First-principles data

[TASK on r²SCAN geometries] gallium-doped diamond (Fd-3m, 3.12% of C sites substituted, 5.5×10²¹ cm⁻³), periodic array of neutral dopants, at the undoped r2SCAN lattice, no spin-orbit coupling (remark: not checked against measurements; its carriers are neither clearly free nor bound; the valence band edge is ill-defined): energy of the lowest VBM-derived level in the doped crystal relative to the undoped VBM = -1.667 eV, spectral weight of the lowest VBM-derived level = 26 %, dopant-induced energy shift of the second-lowest-lying state split from the valence-band edge = 0.945 eV, second-lowest-sublevel spectral weight of the split valence band edge E_v = 67 %
[LAK on r²SCAN+rVV10 geometries] Mo-site-doped 2H-MoTe₂ (P63/mmc) with an atomic ratio Hf/(Mo + Hf) of 4.17% (5.4×10²⁰ cm⁻³), bulk layered crystal, periodic array of neutral dopants, at the undoped r2SCAN+rVV10 lattice, site symmetry mm2, no spin-orbit coupling (remark: not checked against measurements; another form is close in energy, and other methods may prefer it): shift due to doping of the lowest-energy minority-spin level arising from the splitting of the valence band maximum (VBM) = -0.307 eV, VBM spectral weight in the lowest of its split levels (minority spin) = 16 %, ΔE_VBM (doped − undoped, 2nd-lowest sublevel, minority spin) = -0.147 eV, VBM spectral weight in the second lowest of its split levels (minority spin) = 9 %, doping-induced shift of the third-lowest split valence-band-edge level in the minority-spin channel = 0.033 eV, spectral weight, third-lowest split VBM level, minority spin = 34 %
[LAK on r²SCAN geometries] α-Ga₂O₃ (R-3c) with a 3.12% In fraction on the Ga sublattice (1.3×10²¹ cm⁻³), periodic array of neutral dopants, at the undoped r2SCAN lattice, no spin-orbit coupling (remark: not checked against measurements): energy of the lowest VBM-derived level in the doped crystal relative to the undoped VBM = -0.067 eV, spectral weight of the lowest VBM-derived level = 16 %, dopant-induced energy shift of the second-lowest-lying state split from the valence-band edge = 0.020 eV, second-lowest-sublevel spectral weight of the split valence band edge E_v = 77 %
[TASK on r²SCAN geometries] β-Ga2O3 (C2/m) with La on 1.67% of the Ga sites (6.3×10²⁰ cm⁻³), periodic array of neutral dopants, site beside 6 O, at the undoped r2SCAN lattice, no spin-orbit coupling (remark: not checked against measurements): energy of the lowest VBM-derived level in the doped crystal relative to the undoped VBM = -0.135 eV, spectral weight of the lowest VBM-derived level = 9 %, dopant-induced energy shift of the second-lowest-lying state split from the valence-band edge = 0.013 eV, second-lowest-sublevel spectral weight of the split valence band edge E_v = 86 %
[LAK on r²SCAN geometries] 4H-SiC (space group P6₃mc) with 1.56% of the C atoms replaced by Tl (7.6×10²⁰ cm⁻³), periodic array of neutral dopants, site beside 4 Si (hexagonal), at the undoped r2SCAN lattice, site symmetry 3m, no spin-orbit coupling (remark: not checked against measurements; another form is close in energy, and other methods may prefer it): doping-induced energy shift of the lowest VBM sublevel, majority spin = -0.119 eV, spectral weight of the lowest component of the split valence band maximum in the majority-spin channel = 86 %, ΔE_VBM (doped − undoped, 2nd-lowest sublevel, maj. spin) = 1.590 eV, share of the valence-band-edge spectral weight in its second-lowest split component (majority spin) = 9 %
[LAK on r²SCAN+rVV10 geometries] 2H-WS2 (P63/mmc) with Os on 4.17% of the W sites (7.7×10²⁰ cm⁻³), bulk layered crystal, periodic array of neutral dopants, at the undoped r2SCAN+rVV10 lattice, site symmetry mm2, no spin-orbit coupling (remark: not checked against measurements; the valence band edge is ill-defined): energy of the lowest VBM-derived level in the doped crystal relative to the undoped VBM = -0.132 eV, spectral weight of the lowest VBM-derived level = 74 %, dopant-induced energy shift of the second-lowest-lying state split from the valence-band edge = 0.195 eV, second-lowest-sublevel spectral weight of the split valence band edge E_v = 22 %